DFT results

## H-terminated Si(110) (one H per surface Si atom), etch step (*Si)(*SiH)2SiH + CF3(g) → (*Si)(*SiH)2Si• + CHF3(g) (CF3• taking H), A_cell = 1.25 nm²
HSE06-D3(BJ)//r2SCAN+rVV10 with a CCSD(T) cluster correction results
remark: not checked against measurements
adsorption energy before reaction (negative if bound): -0.14 eV
reaction energy (from the separated reactants to the separated products): -1.30 eV
reaction energy (from the separated reactants to the adsorbed products, before desorption): -1.44 eV
desorption energy of the gaseous product: 0.14 eV